Calculated properties

tetragonal LaIr4Si2 [P42/mnm]; r²SCAN; La 5d electron count per atom (filled states) 2.3; barycentre of the filled part of the La 5d band referenced to the Fermi energy -3.46 eV; La 4f electron count per atom (filled states) 0.2; barycentre of the filled part of the La 4f band referenced to the Fermi energy -2.17 eV; Ir 5d electron count per atom (filled states) 8.0; barycentre of the filled part of the Ir 5d band referenced to the Fermi energy -3.46 eV
orthorhombic Y2Pt2Zn [Immm]; r²SCAN; Y 4d electron count per atom (filled states) 2.1; barycentre of the filled part of the Y 4d band referenced to the Fermi energy -2.76 eV; Pt 5d electron count per atom (filled states) 9.0; barycentre of the filled part of the Pt 5d band referenced to the Fermi energy -3.80 eV; Zn 3d electron count per atom (filled states) 10; barycentre of the filled part of the Zn 3d band referenced to the Fermi energy -7.45 eV
tetragonal Ta4CoAs [P4/mcc]; r²SCAN; As 4p electron count per atom (filled states) 3.5; barycentre of the filled part of the As 4p band referenced to the Fermi energy -5.52 eV
tetragonal LaPd4Au2 [I4/mmm]; r²SCAN; La 5d electron count per atom (filled states) 1.9; barycentre of the filled part of the La 5d band referenced to the Fermi energy -3.10 eV; La 4f electron count per atom (filled states) 0.2; barycentre of the filled part of the La 4f band referenced to the Fermi energy -2.31 eV; Pd 4d electron count per atom (filled states) 9.4; barycentre of the filled part of the Pd 4d band referenced to the Fermi energy -2.50 eV
Y2(CN2)NCl [Cmmm]; r²SCAN; Cl 3p electron count per atom (filled states) 5.5; DOS-weighted average of E − E_VBM over occupied Cl 3p states -4.08 eV
tetragonal VNi4Pd3 [I4/mmm]; r²SCAN; V 3d electron count per atom (filled states) 3.8; barycentre of the filled part of the V 3d band referenced to the Fermi energy -2.58 eV; Ni 3d electron count per atom (filled states) 8.8; barycentre of the filled part of the Ni 3d band referenced to the Fermi energy -1.81 eV; Pd 4d electron count per atom (filled states) 9.3; barycentre of the filled part of the Pd 4d band referenced to the Fermi energy -3.52 eV
Pr2NiO4 [P42/ncm]; r²SCAN+U; Pr 5d electron count per atom (filled states) 1.3; DOS-weighted average of E − E_VBM over occupied Pr 5d states -3.43 eV; Ni 3d electron count per atom (filled states) 8.2; DOS-weighted average of E − E_VBM over occupied Ni 3d states -2.79 eV; O 2p electron count per atom (filled states) 5.0; DOS-weighted average of E − E_VBM over occupied O 2p states -2.94 eV
PuSi2 [I41/amd]; r²SCAN; Pu 6d electron count per atom (filled states) 2.6; barycentre of the filled part of the Pu 6d band referenced to the Fermi energy -3.59 eV; Pu 5f electron count per atom (filled states) 5.5; barycentre of the filled part of the Pu 5f band referenced to the Fermi energy -0.85 eV; Si 3p electron count per atom (filled states) 2.6; barycentre of the filled part of the Si 3p band referenced to the Fermi energy -4.06 eV
BaHfZn4 [P6/mmm]; r²SCAN; Ba 5p electron count per atom (filled states) 6.0; barycentre of the filled part of the Ba 5p band referenced to the Fermi energy -14.07 eV; Hf 5d electron count per atom (filled states) 4.0; barycentre of the filled part of the Hf 5d band referenced to the Fermi energy -2.02 eV; Zn 3d electron count per atom (filled states) 9.9; barycentre of the filled part of the Zn 3d band referenced to the Fermi energy -7.33 eV
triclinic AgZnF5 [P-1]; r²SCAN; Ag 4d electron count per atom (filled states) 8.9; DOS-weighted average of E − E_VBM over occupied Ag 4d states -3.42 eV; Zn 3d electron count per atom (filled states) 9.9; DOS-weighted average of E − E_VBM over occupied Zn 3d states -3.94 eV; F 2p electron count per atom (filled states) 5.6; DOS-weighted average of E − E_VBM over occupied F 2p states -2.99 eV
CrV2O6 [Pc]; r²SCAN+U; Cr 3d electron count per atom (filled states) 4.0; DOS-weighted average of E − E_VBM over occupied Cr 3d states -2.81 eV; V 3d electron count per atom (filled states) 2.9; DOS-weighted average of E − E_VBM over occupied V 3d states -4.24 eV; O 2p electron count per atom (filled states) 4.8; DOS-weighted average of E − E_VBM over occupied O 2p states -4.09 eV
Zr2FeRh [P4/mmm]; r²SCAN; Zr 4d electron count per atom (filled states) 3.0; barycentre of the filled part of the Zr 4d band referenced to the Fermi energy -2.55 eV; Fe 3d electron count per atom (filled states) 6.9; barycentre of the filled part of the Fe 3d band referenced to the Fermi energy -1.83 eV; Rh 4d electron count per atom (filled states) 8.3; barycentre of the filled part of the Rh 4d band referenced to the Fermi energy -3.20 eV
triclinic Ba3Cr2O7 [P-1]; r²SCAN+U; Ba 5p electron count per atom (filled states) 5.8; DOS-weighted average of E − E_VBM over occupied Ba 5p states -10.89 eV; Cr 3d electron count per atom (filled states) 4.0; DOS-weighted average of E − E_VBM over occupied Cr 3d states -3.11 eV; O 2p electron count per atom (filled states) 5.1; DOS-weighted average of E − E_VBM over occupied O 2p states -2.56 eV
hexagonal YScSi4CN6 [P63mc]; r²SCAN; Y 4d electron count per atom (filled states) 1.2; DOS-weighted average of E − E_VBM over occupied Y 4d states -2.54 eV; Sc 3d electron count per atom (filled states) 1.3; DOS-weighted average of E − E_VBM over occupied Sc 3d states -2.83 eV; Si 3p electron count per atom (filled states) 1.2; DOS-weighted average of E − E_VBM over occupied Si 3p states -4.45 eV
Pt12AgSn3 [P4/mmm]; r²SCAN; Pt 5d electron count per atom (filled states) 9.0; barycentre of the filled part of the Pt 5d band referenced to the Fermi energy -3.23 eV; Ag 4d electron count per atom (filled states) 9.8; barycentre of the filled part of the Ag 4d band referenced to the Fermi energy -4.18 eV; Sn 5s electron count per atom (filled states) 1.4; barycentre of the filled part of the Sn 5s band referenced to the Fermi energy -8.07 eV
Ti5NbC3 [C2/m]; r²SCAN; Ti 3d electron count per atom (filled states) 2.8; barycentre of the filled part of the Ti 3d band referenced to the Fermi energy -1.87 eV; Nb 4d electron count per atom (filled states) 4.2; barycentre of the filled part of the Nb 4d band referenced to the Fermi energy -2.39 eV; C 2p electron count per atom (filled states) 3.4; barycentre of the filled part of the C 2p band referenced to the Fermi energy -3.48 eV
orthorhombic Y2Pd [Pnma]; r²SCAN; Y 4d electron count per atom (filled states) 2.0; barycentre of the filled part of the Y 4d band referenced to the Fermi energy -1.57 eV; Pd 4d electron count per atom (filled states) 9.2; barycentre of the filled part of the Pd 4d band referenced to the Fermi energy -3.46 eV
tetragonal Sc3Mg12Ag [P4/mmm]; r²SCAN; Sc 3d electron count per atom (filled states) 2.3; barycentre of the filled part of the Sc 3d band referenced to the Fermi energy -0.87 eV; Ag 4d electron count per atom (filled states) 9.9; barycentre of the filled part of the Ag 4d band referenced to the Fermi energy -5.27 eV
Ca4HgCdPb2 [R-3m]; r²SCAN; Pb 6p electron count per atom (filled states) 4.2; barycentre of the filled part of the Pb 6p band referenced to the Fermi energy -1.87 eV
orthorhombic Zn5Ge [Cmmm]; r²SCAN; Zn 3d electron count per atom (filled states) 10; barycentre of the filled part of the Zn 3d band referenced to the Fermi energy -7.91 eV; Ge 4s electron count per atom (filled states) 1.9; barycentre of the filled part of the Ge 4s band referenced to the Fermi energy -8.69 eV; Ge 4p electron count per atom (filled states) 3.8; barycentre of the filled part of the Ge 4p band referenced to the Fermi energy -3.97 eV
rhombohedral Ca6N2Se3 [R-3c]; r²SCAN; N 2p electron count per atom (filled states) 4.9; DOS-weighted average of E − E_VBM over occupied N 2p states -1.00 eV; Se 4p electron count per atom (filled states) 5.4; DOS-weighted average of E − E_VBM over occupied Se 4p states -2.75 eV
tetragonal CsTl(HF2)2 [I422]; r²SCAN; Cs 5p electron count per atom (filled states) 5.9; DOS-weighted average of E − E_VBM over occupied Cs 5p states -5.09 eV; Tl 6s electron count per atom (filled states) 1.9; DOS-weighted average of E − E_VBM over occupied Tl 6s states -2.02 eV; Tl 6p electron count per atom (filled states) 0.4; DOS-weighted average of E − E_VBM over occupied Tl 6p states -2.90 eV
monoclinic Ba3TlBr [P21/m]; r²SCAN+rVV10; Ba 5p electron count per atom (filled states) 5.9; barycentre of the filled part of the Ba 5p band referenced to the Fermi energy -14.59 eV; Tl 6s electron count per atom (filled states) 1.8; barycentre of the filled part of the Tl 6s band referenced to the Fermi energy -6.26 eV; Tl 6p electron count per atom (filled states) 3.4; barycentre of the filled part of the Tl 6p band referenced to the Fermi energy -0.79 eV
Y3Cu4Ga2 [C2/m]; r²SCAN; Y 4d electron count per atom (filled states) 2.1; barycentre of the filled part of the Y 4d band referenced to the Fermi energy -2.20 eV; Cu 3d electron count per atom (filled states) 9.7; barycentre of the filled part of the Cu 3d band referenced to the Fermi energy -3.15 eV; Ga 4s electron count per atom (filled states) 1.3; barycentre of the filled part of the Ga 4s band referenced to the Fermi energy -6.44 eV